DFT results

A complex of La at the Zr position and Ta at the Zr position in monoclinic ZrO$_2$ (charge -1, spin 1/2, about C1 symmetry, nucleus: Zr with 7 O at 2.05 to 2.27 Å, 3.41 Å from the atom with the most spin) was studied in r²SCAN on HSE06 geometries (remark: not checked against measurements), where its quadrupolar coupling constant of ⁹¹Zr equals -23.2 MHz.

A complex of Al at the Zr position and Ta at the Hf position in HfZrO$_4$ in Pc (polar orthorhombic phase, Hf and Zr in alternate (001) planes, charge -1, spin 1/2, about C1 symmetry, nucleus: Zr with 7 O at 2.05 to 2.31 Å, 3.43 Å from the atom with the most spin) was studied in hybrid DFT (HSE06) (remark: not checked against measurements), where its quadrupolar coupling constant of ⁹¹Zr equals 19.7 MHz and its EFG asymmetry parameter η equals 0.64.

A complex of Y at the Hf position and Zr at the Hf position in polar orthorhombic HfO$_2$ in Pca2$_1$ (charge 0, spin 1/2, about C1 symmetry, nucleus: Zr with 7 O at 2.04 to 2.25 Å, part of the defect, 4.38 Å from the atom with the most spin) was studied in PBEsol on HSE06 geometries (remark: the electron may be partly the host's own; the sign means little, as η is near 1), where its quadrupolar coupling constant of ⁹¹Zr equals -16.6 MHz.

Within DD-PBE0 on HSE06 geometries, As on Si's site next to Zr on Si's site in alpha-quartz SiO2 in P3221 (charge 0, spin 1/2, about C1 symmetry, nucleus: Zr with 5 O at 1.92 to 2.84 Å, part of the defect, 3.25 Å from the atom with the most spin) (remark: this charge is never the stable one) is found to have a quadrupolar coupling constant of ⁹¹Zr of 44.3 MHz and an integrated spin magnetization in the atom's Voronoi volume of 0.000 electrons.

A complex of Al at the Si position and Al at the Si position in ZrSiO$_4$ in I4$_1$/amd (charge -1, spin 1/2, about Cs symmetry, nucleus: Zr with 8 O at 2.08 to 2.32 Å, 2.22 Å from the atom with the most spin) was studied in r²SCAN on HSE06 geometries (remark: this charge is never the stable one), where its quadrupolar coupling constant of ⁹¹Zr equals 10.4 MHz and its integrated spin magnetization in the atom's Voronoi volume equals -0.013 electrons.

La on Al's site next to Zr on Al's site in α-Al2O3 in R-3c (charge 0, spin 1/2, about C3 symmetry, nucleus: Zr with 6 O at 2.08 to 2.13 Å, part of the defect and with the most spin) was studied in r²SCAN on HSE06 geometries (remark: not checked against measurements), where its quadrupolar coupling constant of ⁹¹Zr equals 6.33 MHz.